SnGeSi4O12 (space group C2) | DFT-PBE | energy of formation -2.3 eV/atom
Cd4HgTe5 (space group I-4) | PET-MAD-S 1.6 (machine-learned potential) | energy of formation -0.5 eV/atom
Mg2SnZrO6 (space group I4/m) | MACE-MPA-0 (machine-learned potential) | energy of formation -2.4 eV/atom
BiSbSeTe2 (space group R3m), freestanding sheet, 1 layer | DFT (LDA) (remark: doubtful: it includes the strain energy of another functional's geometry) | energy of formation -0.1 eV/atom
ZnCdAl4O8 (space group F-43m) | DFT (LDA) | energy of formation -3.0 eV/atom
Al6P2As3Sb (space group Cm) | DFT-r2SCAN | energy of formation -0.6 eV/atom
SnGeSe4 (space group P2/m) | PET-OMAD-S (machine-learned potential) (remark: doubtful: it includes the strain energy of another functional's geometry) | energy of formation -0.2 eV/atom
NaLaCd4P4 (space group P2/m) | DFT-PBEsol | energy of formation -0.5 eV/atom